crystal  case  theory  remark  C_Q (e²qQ/h) of ¹⁷O [MHz]
amorphous In-Ga mixed oxide with a molar In-to-Ga ratio of 1:5  O atom (bonded to 1 In and 2 Ga at 1.86 to 2.17 Å), defect-free, melt-quenched sample 8  LAK on r2SCAN geometries  such values missed their lab check; a learned potential made the glass  4.12
amorphous indium gallium zinc oxide with an atomic ratio of In:Ga:Zn = 2:3:1  O atom (bonded to 3 In and 1 Ga; 3.87 Å from the defect) at interstitial H (charge +1; as a hydroxyl; nearest metals Ga at 2.5 Å, In at 2.6 Å, In at 2.6 Å, In at 2.8 Å and Zn at 3.2 Å)  LAK on r2SCAN geometries  such values missed their lab check; a learned potential made the glass; includes a lasting rearrangement of the glass  -0.86